First-principles data

cubic Mn₄Ir₇Ge₆ (Im-3m, no. 229) / DFT-r2SCAN (remark: metallic, and in good metals electrons carry most of the heat) / B/G: 2.25 / longitudinal wave speed cL: 4.91 km/s / transverse sound velocity: 2.59 km/s / average speed of sound: 2.90 km/s / θD: 348 K / κL,min: 0.91 W m⁻¹ K⁻¹
La4N2S3 (C2/c) / DFT-r2SCAN / second-order elastic constant C11: 127 GPa / second-order elastic constant C12: 48.0 GPa / second-order elastic constant C13: 47.1 GPa / second-order elastic constant C22: 148 GPa / second-order elastic constant C23: 55.0 GPa / second-order elastic constant C33: 85.6 GPa
PdPtZn (Cm) / DFT-r2SCAN / ε2^inter(0.5 eV): 87 / ε2^inter(0.75 eV): 45 / ε2^inter(1 eV): 33 / ε2^inter(1.25 eV): 30 / ε2^inter(1.5 eV): 22 / ε2^inter(2 eV): 18
tetragonal RaPb₃F₈ (I4/mmm, no. 139) / DFT-HSE06 / computed Eg: 5.72 eV
orthorhombic Sr₂CaPt₂ (Immm, no. 71) / DFT-r2SCAN / ε2^inter(3 eV): 6.9 / ε2^inter(5 eV): 4.5
orthorhombic ThSi (Pnma, no. 62) / DFT-r2SCAN / computed Eg: 0.00 eV
monoclinic SbO(PO₄) (C2/c, no. 15) / DFT-r2SCAN / electron effective mass in a direction tilted 11 degrees from the c axis: 0.54 mₑ / mn* at 11° to the bc-plane normal: 0.69 mₑ / electron m* (∥ b): 0.74 mₑ
Ba7H12F2 (P-6) / DFT-HSE06 / computed smallest direct gap: 4.49 eV / computed band gap including spin-orbit coupling: 4.40 eV
orthorhombic La₆Mg₅Ga (Cmmm, no. 65) / DFT-r2SCAN / spectral extent of optical hyperbolicity: 0.00 eV / average interband ε₂ between 800 and 2500 nm: 34
Li2NbS3 (P-1) / r²SCAN shifted to the HSE06 gap / computed onset–gap separation (E_onset − E_gap): 0.16 eV / absorption threshold for vertical transitions at α = 10 μm⁻¹: 1.74 eV / optical absorption coefficient for vertical transitions at a wavelength of 589 nm: 2.0 per μm / η_max of an ideal 0.5 μm thick solar cell (direct transitions only): 26.6 %
Fe3Se4S2 (Pm) / DFT-r2SCAN / rigidity modulus: 108 GPa / E: 255 GPa / Poisson's coefficient ν: 0.18 / theoretical density: 6.52 g/cm³ / K: 132 GPa / universal anisotropy factor AU: 0.21
tetragonal TiMoAl₂ (P4/mmm, no. 123) / DFT-r2SCAN / ε2^inter(3 eV): 15 / ε2^inter(5 eV): 7.5